DFT results

Crystal	System	Theory	Remark	¹⁷O quadrupole coupling constant (C_Q) [MHz]
amorphous form of InGaZnO4	O atom (bonded to 1 Ga and 2 Zn; to 1 In, 1 Ga and 2 Zn without the defect; 2.76 Å from the defect) at interstitial H (charge -1; as a hydroxyl; nearest metals Zn at 2.3 Å, Ga at 2.5 Å, Zn at 2.8 Å, Ga at 2.9 Å and Ga at 3.2 Å)	LAK on r2SCAN geometries	such values missed their lab check; a learned potential made the glass; it may ionize in a larger cell; metals trap two of the electrons, and in HSE06 such forms are almost never as stable as charge +1; includes a lasting rearrangement of the glass; the sign means little, as η is near 1	5.25
non-crystalline In–Ga–Zn oxide with [In]:[Ga]:[Zn] = 1:1:2	O atom (bonded to 1 Ga and 2 Zn; 3.86 Å from the defect) at an O vacancy holding two H (charge +2; as one H on metal and a hydroxyl; the missing O was bonded to 2 In and 2 Zn; nearest metals Zn at 1.8 Å, In at 2.1 Å, In at 2.4 Å, Zn at 3.0 Å and Ga at 3.4 Å)	HSE06 on r2SCAN geometries	such values missed their lab check; a learned potential made the glass	4.68